Simulation summary

transition-state theory with Eckart tunneling on PW6B95-D3(BJ)//ωB97X-D3(BJ) gives the gas-phase protolysis Ru(C2H5)Cp(CO)2 + N2H4 → Ru(NH2NH)Cp(CO)2 + C2H6 (remark: the same calculation in ωB97M-V missed its lab check on rates) a log10 of the bimolecular rate constant in cm³/(molecule·s) at 100 °C (high-pressure limit) of -45.8, a log10 of the bimolecular rate constant in cm³/(molecule·s) at 200 °C (high-pressure limit) of -39.4, a log10 of the bimolecular rate constant in cm³/(molecule·s) at 300 °C (high-pressure limit) of -35.1 and a log10 of the bimolecular rate constant in cm³/(molecule·s) at 400 °C (high-pressure limit) of -32.1.
DD-RSH-CAM predicts that a Ce substitutional on In (Ce<sub>In</sub>) in ZnInGaO<sub>4</sub> (R3m, rhombohedral) (remark: not checked against measurements) has a ZPL position for hole capture by a center of charge 0 of 3.83 eV, an E<sub>rel</sub> (h⁺ capture at q = 0) of 1.24 eV, a mean phonon energy E<sub>ph</sub> for capture of a hole by the 0 charge state of 66 meV, a lower bound to the Huang-Rhys S factor for hole capture at a centre in charge state 0 of 18.8, a classical barrier ΔE<sub>b</sub> for non-radiative hole capture in the 0 charge state of 1.35 eV and a luminescence peak if a centre of charge 0 captures a hole radiatively of 2.59 eV.
B2GP-PLYP-D3(BJ)//ωB97X-D3(BJ) gives the electron-impact fragmentation of RuF2(NH2) gas into the cation RuF(NH2)⁺ and the atomic anion F⁻ (remark: not checked against measurements; a ground state's spin is unsure; spin-contaminated) a thermochemical threshold E<sub>th</sub>(0 K) of 9.45 eV.
RPBE predicts that a Hf substitutional on Ru (Hf<sub>Ru</sub>) in CsCl-type RuAl (remark: not checked against measurements) has a diagonal component of the isotropic elastic dipole tensor, P<sub>11</sub> = P<sub>22</sub> = P<sub>33</sub> (positive for lattice expansion) of 12.4 eV.
rev-vdW-DF2 predicts that a vacancy of Se beside a vacancy of Se across the layer in free-standing monolayer 1T-ZrSe2 (remark: a shallow level, mostly set by the cell's size; depends on the cell's size; the same atoms are lower as another defect; its spin or shape changed in this method; such values missed their lab check) has a charge-state transition level (+/0) referenced to the VBM of 0.38 eV, a charge-state transition level (+/0) under the CBM of 0.08 eV and a vacuum-aligned ε(+1/0) of -5.38 eV.
HSE06 gives a substitutional nitrogen impurity (N_O) in amorphous In-Ga-Zn-O of composition In:Ga:Zn = 1:1:2 (mean over 3 sites with 1 In + 1 Ga + 2 Zn around the defect's anion, Fermi level at the conduction band minimum, against ½N2 and ½O2) (remark: a learned potential made the glass; not checked against measurements, and a related check on crystals missed) a formation energy in charge state -1 of 3.46 eV.
ωB97X-D3(BJ) gives the gas-phase activation of NH<sub>3</sub> by Ir(acac) to give the oxidative addition product IrH(acac)(NH<sub>2</sub>) (acac: acetylacetonate) a S(products) − S(reactants) at 298 K and 1 bar of -148.5 J/(mol K) and a ZPE correction to ΔH<sub>rxn</sub> of 2.1 kJ/mol.
B2GP-PLYP-D3(BJ)//ωB97X-D3(BJ) gives the gas-phase dissociative ionization e⁻ + IrCp(CO)(CNMe) → Ir(CO)(CNMe)⁺ + Cp + 2 e⁻ (CNMe: methyl isocyanide) (remark: not checked against measurements; a ground state's spin is unsure) a thermochemical threshold E<sub>th</sub>(0 K) of 11.64 eV.
r2SCAN-D4//ωB97X-D3(BJ) gives the gas-phase ion-pair formation e⁻ + EtOH → CH2CH2OH⁺ (rearranged) + H⁻ + e⁻ (parent molecule: ethanol) (remark: not checked against measurements) a thermochemical threshold E<sub>th</sub>(0 K) of 9.88 eV.
r2SCAN+rVV10 predicts that EtOH adsorbed on bare AlN(10-10) (coverage 1.08 per nm², reacted: split into C2H5O (on Al) and H (on N), 1 O-H bond opened) (remark: not checked against measurements; other products may be lower) has a reactive chemisorption energy, gas-phase reference (negative = exothermic) of -3.30 eV.
r2SCAN+rVV10//rev-vdW-DF2 gives Al(CH3CH(CH2)CH3)2F adsorbed on Al/Ni-terminated NiAl(110) (remark: the same calculation in rev-vdW-DF2 missed its lab check) a surface binding energy of the adsorbate, E<sub>b</sub> (negative if bound) of -1.92 eV and a formation energy ΔE<sub>f</sub> with respect to solid aluminum and gaseous CH<sub>4</sub>, HF and H<sub>2</sub> of 2.50 eV.
rev-vdW-DF2//r2SCAN+rVV10 predicts that the reaction [C2H3O2]* + MoCl5 → Cl* + [C2H3O2]MoCl4* at a full inhibitor layer of acetic acid (bound by AcOH → C2H3O2* + ½ H2; 5.6 per nm²) on bare TiN(100) slab (1.78 nm² surface unit cell) (remark: not checked against measurements; from a constrained structure, not a true saddle) has a ΔE<sub>TS</sub> (vs. separated reactants) of -0.57 eV.
ωB97X-D3(BJ) gives the gas-phase reaction between GaF<sub>3</sub> and SiCl<sub>2</sub> yielding the insertion product Ga(SiCl<sub>2</sub>F)F<sub>2</sub> a separation in the product of the gallium and fluorine atoms whose bond was cleaved of 3.28 angstrom, a Mayer's bond order for the ruptured gallium-fluorine bond in the reaction product of 0.00, a Ga-Si distance in the product (new bond) of 2.37 angstrom, a BO_Mayer(Ga–Si) of the new bond in the product of 0.90, a Si-F distance in the product (new bond) of 1.59 angstrom and a BO_Mayer(Si–F) of the new bond in the product of 1.18.
r2SCAN+rVV10 gives the reaction O-H* + SiMe3(NMe2) → O-SiMe3* + HNMe2 (first ligand exchange) on α-quartz SiO2(0001) with 9.7 geminal silanols per nm² (surface cell area 1.44 nm²) a q<sub>B</sub>(reacting O, TS) of -1.63 e, a q<sub>B</sub>(reacting H, TS) of 0.45 e, a q<sub>B</sub>(reacting Si, TS) of 3.00 e and a q<sub>B</sub>(reacting N, TS) of -1.25 e.
r2SCAN+rVV10 gives Y-doped t-ZrO<sub>2</sub> (P42/nmc, 6.25% cation substitution, 1.56% of O sites vacant for charge compensation, dopants filling successive cation planes normal to the polar-phase c axis) (Zr<sub>30</sub>Y<sub>2</sub>O<sub>63</sub> periodic cell, no epitaxial constraint, relaxed lattice) a mean optical dielectric constant of 5.03.
LC-ωPBE-D3(BJ)/SMD//B3LYP-D4 with no outer waters gives the aqueous reaction taking the octahedral singlet complex [AlF<sub>3</sub>(H<sub>2</sub>O)<sub>3</sub>] to the trigonal bipyramidal singlet complex [AlF<sub>3</sub>(H<sub>2</sub>O)<sub>2</sub>] (H₂O(l) used to balance the equation) (remark: not checked against measurements) a standard ΔG at 25 °C of -0.5 kJ/mol.
binary-encounter-Bethe (BEB) theory on Hartree-Fock orbitals with an ωB97M-V threshold predicts that gaseous SiF2(OH) (name: difluoro(hydroxo)silicon) (remark: not checked against measurements) has a Maxwellian electron-impact ionization rate coefficient at T<sub>e</sub> = 2 eV of 8.1e-17 m³/s, a Maxwellian electron-impact ionization rate coefficient at T<sub>e</sub> = 3 eV of 6.3e-16 m³/s, a Maxwellian electron-impact ionization rate coefficient at T<sub>e</sub> = 5 eV of 4.4e-15 m³/s and a Maxwellian electron-impact ionization rate coefficient at T<sub>e</sub> = 10 eV of 2.8e-14 m³/s.
HSE06 gives (Lu, Ta)-codoped t-Hf<sub>0.5</sub>Zr<sub>0.5</sub>O<sub>2</sub> (P42/nmc) with dopants on 3.12% and 3.12% of cation sites, respectively (no applied stress, one SQS realization with cell contents Hf<sub>15</sub>Zr<sub>15</sub>LuTaO<sub>64</sub>) (remark: the same calculation in r2SCAN+rVV10 missed its lab check; functionals disagree widely) a mean strain-clamped static permittivity, electronic plus ionic of 71.4, a minimum principal value of the static relative permittivity tensor at fixed strain of 18.5, an intermediate principal value of the clamped static dielectric tensor of 92.2 and a highest principal static k value at fixed strain of 103.4.
ωB97X-D3(BJ) gives gaseous Ge(O)Me⁻ (singlet, anion of: methyloxogermanium) a Ge–O distance of 1.688 angstrom, a Ge–C distance of 2.069 angstrom and a θ(C–Ge–O) of 104 deg.
ωB97M-V//r2SCAN+rVV10 predicts that the reaction AsH3(g) + H* → AsH2* + H2(g) (exchange with a surface group; the two bonds swap partners) at a surface Si atom on Si(110) surface with H termination (surface cell area 1.25 nm²) (remark: not checked against measurements) has a binding energy before reaction (negative if bound) of -0.18 eV, a ΔE<sub>rxn</sub> from the separated reactants to the separated products of -0.32 eV, an energy of the adsorbed products relative to the separated reactants, before desorption of -0.38 eV and a desorption energy of the volatile product of 0.06 eV.
r2SCAN + Boltzmann transport with a constant mean free path predicts that LuNiB<sub>4</sub> (Pbam, orthorhombic) (r2SCAN-relaxed structure, c < a < b) (remark: not checked against measurements) has a transverse Lorentz-force magnetoresistance Δρ/ρ (mean over three axes, B × MFP = 100 T nm) of 2.2 %, a transverse Lorentz-force magnetoresistance Δρ/ρ (mean over three axes, B × MFP = 1000 T nm) of 55 %, an orbital LMR at B × MFP = 100 T nm (mean of three axes) of 1.2 % and an orbital LMR at B × MFP = 1000 T nm (mean of three axes) of 22 %.
transition-state theory on rev-vdW-DF2//r2SCAN+rVV10 predicts that the reaction ethanedithiol → C2H5S2* + H* (by S-H scission; ethanedithiol = 1,2-ethanedithiol) on clean Ru(0001) (1.01 nm² supercell, gas pressure 10 Pa) (remark: this method missed its lab check on sticking probabilities; an upper limit; no saddle was found) has a log10(net TOF / s⁻¹) at 150 °C, without competing reactions of 4.4, a log10(net TOF / s⁻¹) at 250 °C, without competing reactions of 4.4, a log10(net TOF / s⁻¹) at 350 °C, without competing reactions of 4.3 and a log10(net TOF / s⁻¹) at 450 °C, without competing reactions of 4.3.
r2SCAN + a Boltzmann size-effect model predicts that L12 NbRh<sub>3</sub> ((111) surface orientation, in-plane transport direction orthogonal to [10-1], no grain boundaries, purely diffuse surface scattering) (remark: not checked against measurements; its bulk resistivity comes from a calculation that missed its lab check) has an electrical resistivity as a 5 nm thin film at 295 K of 18.0 μΩ cm, an electrical resistivity as a 10 nm thin film at 295 K of 13.5 μΩ cm and an electrical resistivity as a 20 nm thin film at 295 K of 11.0 μΩ cm.
HSE06 band edges on the r2SCAN+rVV10 line-up predicts that a (001)-oriented ferroelectric PbTiO<sub>3</sub> film (P4mm) sandwiched between short-circuited iridium-terminated IrAl(001) electrodes (monodomain ferroelectric of 17 cation planes with PbO terminations, CsCl-type IrAl epitaxially strained to it, atomically sharp interfaces) (remark: this method missed its lab check; the electrode is strained by up to 8.3%; sensitive to the k-mesh) has a conduction-band offset from the electrode Fermi level (P away from the interface) of 1.28 eV, a conduction-band offset from the electrode Fermi level (P toward the interface) of 1.28 eV, a hole injection barrier at the electrode from which the polarization points away of 1.65 eV and a depth of the valence-band maximum below the electrode Fermi level (P toward the interface) of 1.65 eV.